Simulation summary

hexagonal ReSTe (No. 187); DFT (LDA); magnetic moment: 0.00 μB per atom
tetragonal MnSr2O3F (No. 129); DFT (r2SCAN); magnetic moment: 0.57 μB per atom